Simulation summary

| crystal | space group | case | method | result |
|---|---|---|---|---|
| Ag2AuGe2Si3P6 | I-42m | temperature: 300 | r2SCAN | lattice thermal conductivity along [001] at 300 K obtained by solving the BTE with r2SCAN force constants 0.75 W m⁻¹ K⁻¹ |
| Lu4HfTi3O14 | Cm | - | r2SCAN+U | volume per atom 12 Å³/atom |